Calculated properties

When InGaAlSb$_{3}$ (space group Pmm2) is calculated with PBEsol, the lattice constant a is 4.431 Å, the lattice constant b is 4.434 Å, the lattice constant c is 18.79 Å, the density is 5.190 g/cm³ and the mean distance to the nearest neighbour is 2.692 Å.

We ran PBE on Zr$_{2}$NTe (space group Pmm2) (+1.5% biaxial strain in the (100) plane) and found that its longest distance from Zr to its first shell of neighbours is 2.495 Å and its strain normal to the (100) plane is -0.484 %.